crystal & symmetry & system & functional & cell volume per atom [Å^3/atom] \\
\hline
Ga3AlO6 & Cm & +1.5% uniaxial strain along [001] & GGA-PBE & 10.7 \\